Simulation summary

Formula; Symmetry; Case; Functional; Result; experiment
TaW8; I4/mmm, No. 139; -; r2SCAN+rVV10; bulk modulus 312 GPa; -
Ta5Mo4Co(110) slab; P4/mmm, No. 123; slab: large; RPBE; energy of oxygen adsorption with the revised Perdew–Burke–Ernzerhof (RPBE) functional -2.05 eV; -
BaNi(0001) slab; R-3m, No. 166; -; r2SCAN+rVV10; surface energy per unit area 0.32 J/m^2; -
ZnTe (zinc telluride); P6_422, No. 181; -; DD-r2SCANH with spin-orbit coupling; Eg^dir − Eg (DD-r2SCANH) 0.03 eV; -
GdNi9In2(001) slab; P4/mbm, No. 127; -; r2SCAN; work function 3.74 eV; -
Pd8InSb2(100) slab; C2/m, No. 12; slab: large; learned potential, on a structure that it relaxed and DFT didn't; "OH adsorption energy E_ads by machine-learned force field (MLFF-optimised geometry, not re-optimised with DFT) 0.54 eV; OOH adsorption energy E_ads by machine-learned force field (MLFF-optimised geometry, not re-optimised with DFT) 4.13 eV; OCH3 adsorption energy E_ads by machine-learned force field (MLFF-optimised geometry, not re-optimised with DFT) 0.35 eV"; -
TiNi6Zn5; Cmmm; -; r2SCAN; net spin moment 0.00 μB per atom; -
CuAu-ordered InGaSb2; P-4m2; -; QSGW; calculated energy band gap 0.51 eV; Ga0.5In0.5Sb (alloy, F-43m): band gap = 0.43 eV
La4N3S(01-15) slab; R-3m, No. 166; -; r2SCAN; work function 2.12 eV; -
CaCu2P2; I4/mmm, No. 139; -; r2SCAN+rVV10; "equilibrium crystal shape (ECS) elongation 1; degree of flatness of the equilibrium particle shape 1.65; fractional area of the dominant set of symmetry-equivalent faces on the Wulff polyhedron 91 %; weighted surface energy of the Wulff shape 0.648 J/m^2; energy of formation of a 5 nm nanocrystal -0.571 eV/atom; ECS sphericity 0.83"; -
MgCdSi2P4; I-4, No. 82; Ag replacing Cd; r2SCAN, against HSE06's band edges; "EC − ED 1.85 eV; acceptor ionisation energy (EA − EV) 0.79 eV; deepest defect energy level (above the VBM or below the CBM, whichever is closer) 0.79 eV; peak emission energy Eem of the defect 1.20 eV; classical carrier capture barrier ΔEb 2.77 eV"; -
Ti3TaAl2C2; P3m1; -; r2SCAN+rVV10; volume 13.8 Å³ per atom; -
orthorhombic barium bromide; -; -; r2SCAN; "shear modulus G 11 GPa; elastic modulus 28 GPa"; -
Cu2AlBO4; I-4, No. 82; -; r2SCAN; calculated energy band gap 0.53 eV; -
TaMn3; P3m1; -; PBEsol; "weighted surface energy of the Wulff shape 3.373 J/m^2; degree of flatness of the equilibrium particle shape 1; equilibrium crystal shape (ECS) elongation 1.01; ECS sphericity 0.98; energy of formation of a 5 nm nanocrystal 0.170 eV/atom"; -
TiNi2Rh; P4/mmm, No. 123; -; r2SCAN; net spin moment 0.18 μB per atom; -